Computed values

amorphous InGaZnO4 generated with a cooling rate of 3 K/ps, O atom (of those within 4 Å) whose 1s level changes most at an O vacancy holding one H (charge -1; with two electrons trapped on metals) by r2SCAN meta-GGA (remark: such values missed their lab check; a learned potential made the glass; some sites may ionize in a larger cell; some sites include a lasting rearrangement of the glass; most sites are probably less stable than at charge +1) => mean abs(C_Q) of ¹⁷O bonded to 1 In and 2 Ga (4 sites) 3.82 MHz, size of the quadrupole coupling C_Q of ¹⁷O, mean over the 6 sites where it's bonded to 1 In, 1 Ga and 1 Zn 4.52 MHz
a-Ga-Zn-O (cation ratio Ga:Zn = 5:1), O atom (of those within 4 Å) whose 1s level changes most at an O vacancy holding two H (charge 0) by r2SCAN meta-GGA (remark: such values missed their lab check; a learned potential made the glass; some sites include a lasting rearrangement of the glass) => mean absolute nuclear quadrupole coupling constant C_Q of oxygen-17 across 8 sites 5.50 MHz, smallest magnitude of C_Q = e²qQ/h for ¹⁷O among 8 sites 3.99 MHz, max abs(C_Q) of ¹⁷O over 8 sites 7.15 MHz, spread (1 s.d.) in the absolute value of the nuclear quadrupole coupling constant C_Q of ¹⁷O among 8 sites 0.90 MHz